formula  system  method  remark  result
otherwise hydrogen-passivated Ge(001)(2×1) with one phosphorus atom incorporated as the first atom's intradimer neighbour  reaction Cl* + H* → HCl(g) (recombinative desorption) at neighbouring atoms of two dimers in one row (Ge-Cl and Ge-H), no H on P, 2.56 nm² cell  rev-vdW-DF2//r²SCAN+rVV10  r2SCAN+rVV10 missed its lab check on barriers; no saddle was found  activation energy 1.82 eV
slab of Si(111) whose top-layer atoms are each capped with one H  etch step (*Si)GeHCl2 + HF(g) → *SiH + GeHCl2F(g) (HF breaking the last Ge-Si back bond), 1.15 nm² cell  rev-vdW-DF2//r²SCAN+rVV10  r2SCAN+rVV10 missed its lab check on barriers  activation barrier relative to the adsorbed reactants 1.98 eV; saddle-point energy relative to the separated-reactant asymptote 1.71 eV; energy barrier for the back reaction from the adsorbed product complex 1.81 eV
gaseous ZnCp2  name: bis(cyclopentadienyl)zinc  ωB97M-V//ωB97X-D3(BJ)  -  change in cation energy upon geometry optimization from the neutral structure -0.28 eV
gadolinium-doped tetragonal HfO2 (space group P42/nmc) with Gd on 6.25% of its cation sites and compensating vacancies on 1.56% of its O sites  clamped to the polar phase's (111) plane at 0% biaxial strain, in its own lowest orientation, one quasi-random Hf30Gd2O63 cell  LDA  not checked against measurements; the tetragonal cell is distorted, and is tetragonal only on average; 4f levels left out  calculated VBM–CBM gap (counting any defect levels) 4.3 eV